We ran PBEsol on HSE06 geometries on an aluminum-on-nitrogen antisite defect in AlN (charge +3, spin 1/2, about C1 symmetry, nucleus: Al with 3 N at 1.83 to 1.87 Å and 1 Al at 2.54 Å, 2.54 Å from the atom with the most spin) (remark: this charge is never the stable one; the isotropic part lacks core polarization) and found that its a_iso(²⁷Al) is 94.8 MHz and its axial hyperfine coupling constant b of ²⁷Al with A∥ = a + 2b is 10.6 MHz.
We ran DD-PBE0 on HSE06 geometries on a substitutional aluminum impurity at the zirconium site in m-ZrO2 (charge 0, spin 1/2, about C1 symmetry, nucleus: Al with 6 O at 1.86 to 2.11 Å, part of the defect, 2.11 Å from the atom with the most spin) (remark: a lower, rearranged state exists; the isotropic part lacks core polarization) and found that its a_iso(²⁷Al) is -15.2 MHz and its axial hyperfine coupling constant b of ²⁷Al with A∥ = a + 2b is 0.84 MHz.
We ran HSE on a native aluminum interstitial in alpha-Al2O3 [R-3c] (charge -2, spin 1/2, about C3 symmetry, nucleus: Al with 6 O at 2.00 to 2.14 Å, 2.41 Å from the atom with the most spin) (remark: the state is in doubt; the isotropic part lacks core polarization) and found that its a_iso(²⁷Al) is 53.8 MHz and its axial hyperfine coupling constant b of ²⁷Al with A∥ = a + 2b is 1.76 MHz.
When a substitutional aluminum impurity at the silicon site complexed with a substitutional aluminum impurity at the silicon site in low quartz (SiO2) (charge -1, spin 1/2, about C1 symmetry, nucleus: Al with 4 O at 1.70 to 1.82 Å, part of the defect, 1.82 Å from the atom with the most spin) is calculated with DD-PBE0 on HSE06 geometries (remark: the isotropic part lacks core polarization), the a_iso(²⁷Al) is -24.9 MHz and the axial hyperfine coupling constant b of ²⁷Al with A∥ = a + 2b is 1.18 MHz.